DFT results

With r2SCAN+D3(BJ), we obtain for a nanosheet of PtHgCl<sub>6</sub> (C2/m, #12) (3-layer slab) an ionization energy of 7.0 eV.
With DFT-PBEsol, we obtain for Hf2TiVTa4Ge4 (Amm2) a mean atomic volume of 17 Å³/atom.
With HISS, we obtain for CuKTe(11-20) surface (P-6m2, #187) (slab thickness = 11.0 Å) a calculated E<sub>g</sub> (direct) of 2.528 eV.
With r2SCAN+rVV10, we obtain for neutral titanium on the nickel site (site 1 of 3) in Ni<sub>7</sub>Ti (P-6m2, #187) (nickel-rich, 24 atoms/cell) (remark: doubtful: it includes the strain energy of another functional's geometry) a ΔE<sub>f</sub> of -1.1 eV.